Calculated properties

When Sr2N (R-3m) (r2SCAN structure) is calculated with r²SCAN + SOC + Boltzmann transport with a constant relaxation time (remark: the same calculation in r2SCAN missed its lab check on Hall coefficients for a constant mean free path; without dispersion, so weakly bound layers or chains may lie too far apart; so anisotropic that a polycrystal's value can lie far from the mean), the 295 K ordinary Hall coeff. (low field, B along a, − for electrons, + for holes) is -8.42 ×10⁻¹⁰ m³/C, the ordinary Hall coefficient R_0 in the low-field limit (T = 295 K, H ∥ c, negative for electrons) is -5.87 ×10⁻¹⁰ m³/C and the ordinary R_H at 295 K (low-field limit, directional average, negative if electron-like) is -7.57 ×10⁻¹⁰ m³/C.